Simulation summary

formula  space group  theory  volume per atom [Å^3/atom]
Zr₂Ta₂MoC₅  Imm2  PET-OMat-S (machine-learned potential)  11.7
In6TaVO8  Pmm2  vdW-DF-C09  18.6
Fe₃Co₂Pd  P4/mmm  DFT-r2SCAN  12.2
Ag3Zn3Al2  C2/m  MACE-MPA-0 (machine-learned potential)  16.6